Calculated properties

* Ni4SiGe3 (space group Pm): PBEsol (remark: doubtful: it includes the strain energy of another functional's geometry) alloy formation enthalpy from the Pnma parent compounds NiGe and NiSi 6.195 meV atom⁻¹